| Crystal | Symmetry | Case | Method | Defect formation energy [eV] |
|---|---|---|---|---|
| δ-molybdenum mononitride | P63mc, no. 186 | neutral nitrogen vacancy defect (VN) (site 2 of 2), 32-atom cell, Mo-rich growth conditions | PBEsol | 0.83 |